tetragonal ZrTaCu2Ge4 (zirconium tantalum copper germanide) (No. 99) | r²SCAN | volume: 15.7 Å³/atom
(NO2)IrF6 (Cmmm) | r²SCAN+rVV10 shifted to the HSE06 gap | computed onset above band gap: 0.01 eV | onset of direct absorption at 10 per μm: 3.24 eV | direct absorption at 589 nm: 1.6 per μm | efficiency of an ideal solar cell 0.5 μm thick by direct absorption: 6.1 %